At the HSE06 hybrid DFT level, a vacant N site near the interface of Si3N4 on both polar faces of Al0.25Ga0.75N (5.5 Å into the amorphous Si3N4 from interface 1, the metal face, (0001), of Al0.25Ga0.75N against Si3N4, at a site bonded to 3 Si) (remark: one site in one model; a metastable level; the defect moves or rebonds away from this site; this method missed its lab check; includes rebonding) shows a vertical CTL from q = 0 to q = -1 with respect to the Al0.25Ga0.75N VBM of 3.11 eV, a structural relaxation energy after vertical charging, q = 0 to q = -1 of 1.21 eV, a vertical CTL from q = -1 to q = 0 with respect to the Al0.25Ga0.75N VBM of 0.68 eV, a structural relaxation energy after vertical charging, q = -1 to q = 0 of 1.22 eV and a configuration coordinate displacement ΔQ for the 0/-1 transition of 4.9 amu^½ Å.
At the HSE06 hybrid DFT level, a vacant Al site near the interface of SiO2 on both polar faces of Al0.25Ga0.75N (5.9 Å into the Al0.25Ga0.75N from interface 1, the metal face, (0001), of Al0.25Ga0.75N against SiO2, at a site bonded to 4 N) (remark: one site in one model; a broken-symmetry spin state; this method missed its lab check; includes rebonding) shows a vertical CTL from q = 0 to q = -1 with respect to the Al0.25Ga0.75N VBM of 1.74 eV, a structural relaxation energy after vertical charging, q = 0 to q = -1 of 0.65 eV, a vertical CTL from q = -1 to q = 0 with respect to the Al0.25Ga0.75N VBM of 0.42 eV, a structural relaxation energy after vertical charging, q = -1 to q = 0 of 0.67 eV and a configuration coordinate displacement ΔQ for the 0/-1 transition of 5.7 amu^½ Å.
At the HSE06 hybrid DFT level, N on O's site near the interface of Al2O3 on Al0.25Ga0.75N(0001) (2.8 Å into the amorphous Al2O3 from interface 1, the Ga face, (0001), of Al0.25Ga0.75N against Al2O3, at a site bonded to 4 Al) (remark: one site in one model; a metastable level; includes a wider rearrangement of the stack; its depth differs with its charge; this method missed its lab check; includes rebonding) shows a vertical CTL from q = 0 to q = +1 with respect to the Al0.25Ga0.75N VBM of -0.25 eV, a structural relaxation energy after vertical charging, q = 0 to q = +1 of 2.53 eV and a configuration coordinate displacement ΔQ for the +1/0 transition of 11.0 amu^½ Å.